Computed values

| crystal | space group | system | theory | remark | highest optical phonon frequency at Γ [1/cm] |
|---|---|---|---|---|---|
| Ca-Au compound Ca4Au | Pm-3m | - | PET-OMat-S (machine-learned potential) | without LO-TO splitting | 212 |
| ordered Zr0.5Ti0.5CoCuIn | P-4m2 | biaxially strained by -0.8% in the (110) plane | DFT-PBEsol | without LO-TO splitting | 242 |